Simulation summary

compound & case & functional & remark & per-cell infrared absorption intensity for light polarized normal to the surface [km/mol] \\
\hline
SiO2(101) (α-cristobalite, 4.9 single silanols/nm²) & band of the O-H stretch of OH bonded to Hf and Si (one mode per cell) at the reacting site before the step Hf-O-H* + TiCl4 → Hf-O-TiCl3* + HCl (earlier: HfCl4 binds at O-H and loses Cl as HCl, then H2O replaces the grafted group's Cl with OH, releasing HCl (three times)), simulation cell of 1.6 nm² & PBEsol & not checked against measurements & 23 \\
amorphous InGaZnO4 with 6.9 OH per nm² & band of the bend of OH bonded to Ga and In (the 4th highest in wavenumber of 4 such; 2 modes per cell) at the reacting site after the step O-H* + WF6 → O-WF5* + HF, 1.2 nm² cell & r²SCAN+rVV10 & not checked against measurements; one small patch, and a learned potential made the glass; the product may have lower forms & 10 \\